Calculated properties

[r2SCAN meta-GGA] Hf2MnCo [Fm-3m] (remark: metallic, and in good metals electrons carry most of the heat): bulk over shear modulus = 1.88, longitudinal sound speed = 4.71 km/s, transverse sound speed = 2.62 km/s, mean sound speed = 2.92 km/s, Debye temperature = 348 K, minimum lattice thermal conductivity = 0.89 W/(m K)
[r2SCAN+rVV10] TlAg2IrCl6 [R-3]: electron density of states mass = 2.2 m_e, effective density of conduction states at 300 K = 7.9e+19 per cm³, distance to the next conduction band = 0.14 eV, hole mass = 2.0 m_e, hole density of states mass = 4.0 m_e, effective density of valence states at 300 K = 2e+20 per cm³
[r2SCAN+U+rVV10] WI2Cl2 [Cmmm]: sizes of spin moments (with spin-orbit coupling, W) = 1.24 μB, net spin moment (with spin-orbit coupling) = 1.96 μB per formula unit
[r2SCAN meta-GGA] PbVO2(SeO3)F [Pbca]: field gradient Vzz (Pb) = 8.04 ×10²¹ V/m², field gradient's asymmetry (Pb) = 0.81, field gradient Vzz (V) = -6.42 ×10²¹ V/m², field gradient's asymmetry (V) = 0.70, quadrupole coupling size (V) = 8.07 MHz, highest NQR line (V) = 1.64 MHz
[r2SCAN+rVV10] HgMnSe2 [R-3m]: resistivity times mean free path along worst axis = 95.9 ×10⁻¹⁶ Ω m², spin polarisation of current = 100 %
[r2SCAN meta-GGA] Ni3Zn2Ge [Cmmm] (remark: metallic, and in good metals electrons carry most of the heat): bulk over shear modulus = 3.97, longitudinal sound speed = 5.01 km/s, transverse sound speed = 2.18 km/s, mean sound speed = 2.46 km/s, Debye temperature = 322 K, minimum lattice thermal conductivity = 1.0 W/(m K)
[r2SCAN shifted to the HSE06 gap] CsNaTiO3 [Cmcm]: refractive index at 589 nm (along a) = 1.83, refractive index at 589 nm (along b) = 1.93, refractive index at 589 nm (along c) = 1.92
[r2SCAN meta-GGA] Zr4MoAu3 [P4/mmm]: mean Bader charge (Zr) = 1.44 e, mean Bader charge (Mo) = -1.15 e, mean Bader charge (Au) = -1.53 e
[r2SCAN meta-GGA] RbLiS [P4/nmm]: electron mass (in the ab plane) = 0.40 m_e, electron mass (along c) = 0.31 m_e
[r2SCAN+rVV10] Y4PtTe2Se [P2/m]: wavelength (dip in reflectance) = 620 nm, reflectance (dip in reflectance) = 25 %
[r2SCAN meta-GGA] YNi2Ga3 [P6/mmm]: field gradient Vzz (Ga) = -7.79 ×10²¹ V/m², field gradient's asymmetry (Ga) = 0.20, quadrupole coupling size (Ga) = 32.2 MHz, highest NQR line (Ga) = 16.2 MHz
[r2SCAN meta-GGA] Li2In2GeS6 [Cc]: bulk modulus = 29 GPa
[r2SCAN meta-GGA] Hf3Zr2Ni2 [C2/m]: calculated band gap with spin-orbit coupling = 0.00 eV
[r2SCAN meta-GGA] KTeF5 [Pbcm]: electron density of states mass = 1.1 m_e, effective density of conduction states at 300 K = 2.7e+19 per cm³, distance to the next conduction band = 0.05 eV, hole mass = 4.2 m_e, hole density of states mass = 3.7 m_e, effective density of valence states at 300 K = 1.8e+20 per cm³
[r2SCAN meta-GGA] CaMgPd5P2 [P4/mmm]: width of hyperbolic range = 0.00 eV, mean interband ε2 from 800 to 2500 nm = 40
[HSE06 hybrid DFT] K2Sm2PaSe6 [C2/m] (remark: 4f levels left out): calculated least direct gap = 2.03 eV
[r2SCAN + SOC] C11H10BrN3O [P-1]: valence spin splitting = 0.00 meV, valence spin splitting coefficient α = 0.00 eV Å, conduction spin splitting = 0.00 meV, conduction spin splitting coefficient α = 0.00 eV Å
[HSE06 hybrid DFT] C5H16CrN2O4 [P-1]: calculated band gap = 4.68 eV
[r2SCAN meta-GGA] Hf4NSe5 [C2/m]: elastic constant (C46) = -5.4 GPa
[r2SCAN meta-GGA] ZrNiCd [Cmcm]: electrons per atom (filled shells, Zr 4d) = 3.3, band centre from the Fermi level (filled shells, Zr 4d) = -2.31 eV, electrons per atom (filled shells, Ni 3d) = 8.8, band centre from the Fermi level (filled shells, Ni 3d) = -2.36 eV, electrons per atom (filled shells, Cd 4d) = 10, band centre from the Fermi level (filled shells, Cd 4d) = -9.22 eV
[r2SCAN meta-GGA] Hf3Zr3In2 [Pmmm]: energy of formation = -0.24 eV/atom
[r2SCAN meta-GGA] Ca2NiPt4Ge3 [P-4m2]: interband ε2 (0.5 eV) = 72, interband ε2 (0.75 eV) = 34, interband ε2 (1 eV) = 30, interband ε2 (1.25 eV) = 26, interband ε2 (1.5 eV) = 27, interband ε2 (2 eV) = 15
[r2SCAN meta-GGA] PdPt3Ge2 [Pmc21]: states at Fermi level with spin-orbit coupling = 0.17 per eV per atom
[r2SCAN+U] GaNbVO6 [P42nm]: field gradient Vzz (Ga) = 1.91 ×10²¹ V/m², field gradient's asymmetry (Ga) = 0.57, quadrupole coupling size (Ga) = 7.90 MHz, highest NQR line (Ga) = 4.16 MHz, field gradient Vzz (Nb) = 6.33 ×10²¹ V/m², field gradient's asymmetry (Nb) = 0.31
[r2SCAN meta-GGA] La2MnRh2 [Immm]: bulk modulus = 83 GPa
[r2SCAN shifted to the HSE06 gap + SOC] Na6CaI8 [Fm-3m]: onset of direct absorption at 10 per μm = 5.22 eV, direct absorption at 589 nm = 0.00 per μm, efficiency of an ideal solar cell 0.5 μm thick by direct absorption = 0.0 %
[r2SCAN meta-GGA] Cs2Li2TiO4 [P-1]: r2SCAN gap without the coupling = 4.71 eV
[r2SCAN meta-GGA] MoNi2Pd6 [C2/m]: states at the Fermi level per eV per atom of its element (Mo 4d) = 1.22, states at the Fermi level per eV per atom of its element (Ni 3d) = 1.32, states at the Fermi level per eV per atom of its element (Pd 4d) = 0.75
[r2SCAN meta-GGA] ThFe2Ge2 [I4/mmm] (remark: With all its spins parallel, the crystal lies 11 meV per spin above this order in r2SCAN, which is far less than in the model. So its spins don't follow the model, and none of these values can be relied on): mean spins with what they induce (Fe) = 2.46 μB
[r2SCAN meta-GGA] LaMg3Co [P21/m]: shear modulus = 18.6 GPa, Young's modulus = 48.6 GPa, Poisson ratio = 0.30, density = 4.01 g/cm³, hydrostatic bulk modulus = 40.3 GPa, universal anisotropy index = 1.7
[HSE06 hybrid DFT] MgIn2Te4 [P-42m]: calculated band gap = 1.62 eV
[r2SCAN+rVV10] C12H8N6O2S [C2/c]: mean Bader basin volume (C) = 10.5 Å³, mean Bader basin volume (H) = 6.2 Å³, mean Bader basin volume (O) = 17.4 Å³, mean Bader basin volume (N) = 13.0 Å³, mean Bader basin volume (S) = 4.4 Å³